DFT results

2×1-reconstructed Si(001), otherwise H-terminated, reaction AsH2C(CH3)3(g) → AsHC(CH3)3* + H* (dissociative adsorption) at the two atoms of one dimer (bare Si and bare Si), 2.36 nm² cell
functional: HSE06-D3(BJ)//r2SCAN+rVV10
remark: not checked against measurements
adsorption energy before reaction (negative if bound): -1.51 eV
reaction energy ΔE, separated reactants → product: -2.88 eV